Computed values

r2SCAN+rVV10 gives a random alloy of Ge0.867Ru0.133Te in R3m an average nearest-neighbor distance d(Ge–Te) of 2.99 angstrom and an average nearest-neighbor distance d(Ru–Te) of 2.75 angstrom.